Simulation summary

crystal  space group  theory  result
Pt$_3$GaO$_8$  R-3m  r²SCAN+rVV10  states at Fermi level with spin-orbit coupling 0.57 per eV per atom
LaPtGe$_2$  Cmcm  r²SCAN  states at Fermi level with spin-orbit coupling 0.34 per eV per atom
Sc$_3$Rh$_2$Au  P4/mmm  r²SCAN  states at Fermi level with spin-orbit coupling 0.41 per eV per atom
Rh3AuGa2  P4/mmm  r²SCAN  states at Fermi level with spin-orbit coupling 0.48 per eV per atom
YScSb$_2$  P4/mmm  r²SCAN+rVV10  states at Fermi level with spin-orbit coupling 0.13 per eV per atom
La$_2$PtCuAs$_2$O$_2$  P-4m2  r²SCAN  states at Fermi level with spin-orbit coupling 0.32 per eV per atom
Y5InTe4  I4/m  r²SCAN+rVV10  states at Fermi level with spin-orbit coupling 0.37 per eV per atom
CaGaSn$_2$  I4/mmm  r²SCAN  states at Fermi level with spin-orbit coupling 0.43 per eV per atom
ScW$_3$B$_4$  Pmm2  r²SCAN  states at Fermi level with spin-orbit coupling 0.21 per eV per atom; cohesive energy with spin-orbit coupling 6.94 eV/atom
La$_8$Co$_3$Ir$_2$  C2/m  r²SCAN  states at Fermi level with spin-orbit coupling 0.67 per eV per atom; cohesive energy with spin-orbit coupling 4.64 eV/atom
VFe4Ir  F-43m  r²SCAN  states at Fermi level with spin-orbit coupling 1.04 per eV per atom; cohesive energy with spin-orbit coupling 4.99 eV/atom
Ba$_2$Ir$_3$AgSn$_4$  P-4m2  r²SCAN  states at Fermi level with spin-orbit coupling 0.70 per eV per atom
AmTl9Po6  I4/m  r²SCAN+rVV10  states at Fermi level with spin-orbit coupling 0.53 per eV per atom
Sc$_4$MgRhIr$_2$  R-3m  r²SCAN  states at Fermi level with spin-orbit coupling 0.31 per eV per atom; cohesive energy with spin-orbit coupling 5.36 eV/atom
Y5HfRh6  Immm  r²SCAN  states at Fermi level with spin-orbit coupling 0.52 per eV per atom; cohesive energy with spin-orbit coupling 5.71 eV/atom
K3Cu2PuCl9  C2/m  r²SCAN+U+rVV10  states at Fermi level with spin-orbit coupling 0.37 per eV per atom
ZrCoIrAl  F-43m  r²SCAN  states at Fermi level with spin-orbit coupling 0.28 per eV per atom; cohesive energy with spin-orbit coupling 5.86 eV/atom
LaRhPb  P-62m  r²SCAN  states at Fermi level with spin-orbit coupling 0.83 per eV per atom
Hf$_2$TiIn  P4/mmm  r²SCAN  states at Fermi level with spin-orbit coupling 0.75 per eV per atom
Sc$_4$Ru$_5$Sn  P4/mmm  r²SCAN  states at Fermi level with spin-orbit coupling 0.55 per eV per atom
Au5Bi4  I4/mmm  r²SCAN  states at Fermi level with spin-orbit coupling 0.39 per eV per atom
Mg$_8$Ir$_2$Pd  Immm  r²SCAN  states at Fermi level with spin-orbit coupling 0.39 per eV per atom
La$_2$Pd$_4$Pt$_2$Ge  I4/mmm  r²SCAN  states at Fermi level with spin-orbit coupling 0.36 per eV per atom
LaIrPdGe$_2$  I-4m2  r²SCAN  states at Fermi level with spin-orbit coupling 0.84 per eV per atom
MgSnTe$_2$  R-3m  r²SCAN+rVV10  states at Fermi level with spin-orbit coupling 0.03 per eV per atom
Zr$_4$IrZn  I422  r²SCAN  states at Fermi level with spin-orbit coupling 0.92 per eV per atom; cohesive energy with spin-orbit coupling 5.48 eV/atom
HfZnGa  Imma  r²SCAN  states at Fermi level with spin-orbit coupling 0.48 per eV per atom
Cu$_5$Au$_2$Zn$_5$  C2/m  r²SCAN  states at Fermi level with spin-orbit coupling 0.26 per eV per atom
NiSn$_2$Te$_2$F$_2$  P-4m2  r²SCAN  states at Fermi level with spin-orbit coupling 0.46 per eV per atom
AuGe$_2$S$_2$  C2/m  r²SCAN+rVV10  states at Fermi level with spin-orbit coupling 0.28 per eV per atom
Hf$_5$MnZn$_4$  P4/mmm  r²SCAN  states at Fermi level with spin-orbit coupling 0.32 per eV per atom; cohesive energy with spin-orbit coupling 4.14 eV/atom
KPt$_3$O$_6$  Cmmm  r²SCAN  states at Fermi level with spin-orbit coupling 0.24 per eV per atom; cohesive energy with spin-orbit coupling 4.15 eV/atom